{"compound": "GeTe3", "space_group": "P-3m1", "system": "(01-12)-oriented surface", "method": "r2SCAN+rVV10", "remark": "perhaps lowered by a distortion", "specific surface energy [J/m^2]": 0.3}
{"compound": "CsC5", "space_group": "C2/c", "system": "(10-1)-oriented surface, alt. termination", "method": "r2SCAN+rVV10", "specific surface energy [J/m^2]": 0.5}
{"compound": "Cu2Os5Hf6Li2Sb6", "space_group": "C2", "system": "(310)-oriented surface", "method": "r2SCAN", "remark": "may be polar", "specific surface energy [J/m^2]": 1.6}
{"compound": "AlGaIn2As4", "space_group": "R3m", "system": "(11-20)-oriented surface", "method": "r2SCAN+rVV10", "specific surface energy [J/m^2]": 0.8}